Simulation summary

Within HSE06, V_N–V_B in h-boron nitride (space group P63/mmc, hexagonal) (at the measured lattice, charge -1, spin 1/2, about C2v symmetry, nucleus: B with 3 N at 1.44 to 1.47 Å, 3.81 Å from the atom with the most spin, mean of 2 alike) (remark: in a test radical the isotropic part was over 25% off the all-electron value) is found to have an isotropic ¹¹B hyperfine coupling constant of 5.81 MHz and an axial part b of the boron-11 hyperfine tensor (where A∥ = a + 2b) of 0.72 MHz.
self-trapped holes (a peroxide at charge +2) in amorphous In-Zn oxide (In:Zn = 1:3) (on atoms within a few Å of an O site at the top of the valence band, originally bonded to Zn at 1.93 Å, Zn at 2.03 Å, In at 2.09 Å, Fermi level at the conduction band minimum, against the perfect film) was studied in DD-PBE0 (remark: a learned potential made the glass; not checked against measurements, and a related check on crystals missed; one site in one model), where its formation energy of the defect in the +2 charge state equals 2.21 eV.
Ga-site Zn at the (111) ESF in gallium arsenide (space group F-43m, cubic) (-1 charge state, referenced to the corresponding bulk site on the energetically favored side of the polar fault) was studied in PBEsol on rescaled r²SCAN geometries (VASP) (remark: not checked against measurements; uncertain by about 0.005 eV from the potential step across the fault), where its relative defect energy ΔE at a cubic (k) site 1.2 Å from the fault mid-plane towards the anion-polar face equals 0.017 eV, its site energy ΔE in a hexagonal (h) stacking environment, 2.0 Å from the centre of the planar defect towards the cation-terminated face equals 0.013 eV and its site energy at 4.5 Å from the fault center toward the anion face (hexagonal stacking) equals 0.009 eV.
Within ωB97M-V//ωB97X-D3(BJ), the gas-phase fragmentation of precursor ion NbO(OH)⁺ to product ion NbO⁺ and neutral OH (remark: not checked against measurements) is found to have an energy of dissociation at 0 K of 4.39 eV.
an O vacancy in a stack of amorphous HfO2 between TiN(001) electrodes with 5.2 more O per nm² (2.1 Å from the electrode's outer plane at interface 1, at a site bonded to 1 Hf + 1 Ti, 8.6×10¹³ per cm²) was studied in HSE06 (remark: one site in one model), where its Bader charge transfer from defect to electrode, in electrons gained by the electrode equals 0.81.
The reaction O-H* + BCl3 → O-BCl2* + HCl (first ligand exchange) on amorphous SiO2 with 4.1 OH per nm² (1.45 nm² cell) was studied in r²SCAN+rVV10 (remark: one patch of a glass that a learned potential made), where its ΔZPE‡ (transition state minus adsorbed state) equals -0.04 eV, its ZPE(TS) − ZPE(separated reactants) equals -0.05 eV, its ZPE contribution to the adsorption energy of the precursor state before reaction equals 0.00 eV and its zero-point correction to ΔE_rxn, from the separated reactants to the separated products equals -0.11 eV.
a 3-atom niobium nucleus on the clean TiN(100) surface (putative global minimum, unreacted with the surface) was studied in GGA-PBEsol (remark: the same calculation in r2SCAN+rVV10 missed its lab check; the program warned about an electronic state), where its per-atom atomisation energy of the adsorbed cluster into gas-phase atoms, leaving the clean slab equals 5.64 eV.
Within ωB97M-V//ωB97X-D3(BJ), the gas-phase dissociative ionization e⁻ + SiH3CH2SiH2Me → SiH3CH2SiHCH3 + H⁺ + 2 e⁻ (parent molecule: 1,3-disilabutane) (remark: not checked against measurements) is found to have an Eth (thermochemical, 0 K) of 17.43 eV.
polar orthorhombic (Pca21) Hf0.5Zr0.5O2 with uncompensated vacancies on 3.12% of the O sites (stress-free, one quasi-random Hf16Zr16O62 cell, single domain, axis 1 the long one and 3 along the polarization as counted from fluorite) was studied in HSE06 (remark: not checked against measurements), where its stiffness matrix element C11 equals 367 GPa, its stiffness matrix element C22 equals 397 GPa, its stiffness matrix element C33 equals 374 GPa, its stiffness matrix element C23 equals 125 GPa, its stiffness matrix element C13 equals 105 GPa and its stiffness matrix element C12 equals 143 GPa.
Within r²SCAN on r²SCAN+rVV10 geometries, reacted TaCl5 (split into Cl4Ta (on Si) and Cl (on Si)) on bare Si(100) slab with p(2×2) dimer buckling (adsorbate coverage of 0.85 per nm²) (remark: other products may be lower) is found to have a vacuum-level shift upon adsorption (vs. the adsorbate-free surface) of -0.04 eV.
Within r²SCAN+rVV10, a single Ru adatom at a close-packed step of W(110) (remark: this method missed its lab check on metal adatoms; the slab's magnetism may be an artefact) is found to have an adsorption energy at the step foot, relative to the free atom (negative = bound) of -6.776 eV.
Zn-substituted GaAs (F-43m, 1.56% Zn occupancy on the Ga site, 3.4×10²⁰ cm⁻³) (periodically repeated neutral dopants, lattice constants fixed at the undoped r2SCAN values, no SOC) was studied in TASK on r²SCAN geometries (remark: not checked against measurements), where its v_doped/v_undoped (band velocity at the Fermi surface, supercell folding corrected) equals 0.98, its unfolded spectral weight at the Fermi level equals 95 %, its fraction of the band's weight on zinc at the Fermi surface equals 1.6 % and its site-projected band weight at the Fermi surface (replaced atom, before doping) equals 0.4 %.